La8Au2Ga (C2/m) by r2SCAN -> average Bader volume of La 29.4 Å^3, average Bader volume of Au 36.5 Å^3, average Bader volume of Ga 35.7 Å^3
NbMgCaO4F (C2/c, No. 15) by r2SCAN -> average Bader volume of Ca 12.6 Å^3, average Bader volume of Mg 4.5 Å^3, average Bader volume of Nb 11.1 Å^3, average Bader volume of O 16.1 Å^3, average Bader volume of F 13.5 Å^3
NbTiO4 (P-1, No. 2) by r2SCAN+U -> average Bader volume of Ti 8.2 Å^3, average Bader volume of Nb 9.1 Å^3, average Bader volume of O 12.6 Å^3
C13H8O3S (C2/c, No. 15) by r2SCAN+rVV10 -> average Bader volume of C 10.3 Å^3, average Bader volume of H 5.8 Å^3, average Bader volume of O 18.0 Å^3, average Bader volume of S 6.7 Å^3
BiBa2SbSe5 (Cmc21, No. 36) by r2SCAN+rVV10 -> average Bader volume of Ba 27.7 Å^3, average Bader volume of Bi 24.7 Å^3, average Bader volume of Sb 25.7 Å^3, average Bader volume of Se 34.7 Å^3
C8H12N6NiO2S2 (P21/c, No. 14) by r2SCAN+rVV10 -> average Bader volume of Ni 8.5 Å^3, average Bader volume of C 9.3 Å^3, average Bader volume of O 16.0 Å^3, average Bader volume of N 18.7 Å^3, average Bader volume of H 6.5 Å^3, average Bader volume of S 17.9 Å^3
Ir4CaB4 (P42/n, No. 86) by r2SCAN -> average Bader volume of Ca 12.7 Å^3, average Bader volume of Ir 17.9 Å^3, average Bader volume of B 7.5 Å^3
Ga2PdIrSr (I-4m2, No. 119) by r2SCAN -> average Bader volume of Sr 18.2 Å^3, average Bader volume of Ir 24.3 Å^3, average Bader volume of Pd 20.4 Å^3, average Bader volume of Ga 17.2 Å^3
Nb3V4Fe2 (P-1) by r2SCAN -> average Bader volume of Nb 16.2 Å^3, average Bader volume of V 12.6 Å^3, average Bader volume of Fe 15.6 Å^3
TlSrC2O6 (C2/c, No. 15) by r2SCAN -> average Bader volume of Tl 22.1 Å^3, average Bader volume of Sr 17.0 Å^3, average Bader volume of C 3.4 Å^3, average Bader volume of O 15.5 Å^3
AlAsSe3 (C2/m, No. 12) by r2SCAN+rVV10 -> average Bader volume of Al 6.1 Å^3, average Bader volume of As 25.2 Å^3, average Bader volume of Se 33.6 Å^3
ordered PdIn0.75Ga0.25 (R3, No. 146) by r2SCAN -> average Bader volume of Pd 18.4 Å^3, average Bader volume of In 16.5 Å^3, average Bader volume of Ga 14.0 Å^3
PrPt2B2C (I4/mmm) by r2SCAN -> average Bader volume of Pr 17.9 Å^3, average Bader volume of Pt 18.4 Å^3, average Bader volume of B 5.2 Å^3, average Bader volume of C 15.1 Å^3
NiPt (R-3m) by r2SCAN -> average Bader volume of Ni 10.7 Å^3, average Bader volume of Pt 16.1 Å^3
BaCsAsSe4 (P21/m, No. 11) by r2SCAN+rVV10 -> average Bader volume of Cs 39.2 Å^3, average Bader volume of Ba 27.5 Å^3, average Bader volume of As 17.1 Å^3, average Bader volume of Se 37.9 Å^3
In5Pd4Sr2 (Fmmm, No. 69) by r2SCAN -> average Bader volume of Sr 20.7 Å^3, average Bader volume of Pd 24.8 Å^3, average Bader volume of In 23.8 Å^3